DFT results

Task: estimate the r²SCAN result for the (111) surface of B2 TiCo (Pm-3m) (ending in half a plane of Co over Ti).
Answer: surface energy 2.7 J/m2

Task: estimate the HSE result for arsenic at the selenium position in Hf₂N₂Se (P6₃/mmc).
Answer: transition level above valence band (0/-1) 0.46 eV and transition level below conduction band (0/-1) 1.01 eV

Task: estimate the r²SCAN with HSE06 band edges result for cobalt at the magnesium position in Mg₂SeS (R3̄m).
Answer: unpaired electrons (charge +1) 0.00, unpaired electrons (charge 0) 3 and unpaired electrons (charge -1) 2

Q: What does r²SCAN give for the (001) surface plane of TaW₂Mo (Immm) (terminated by 2 W over TaMo)?
A: The work function is 4.8 eV.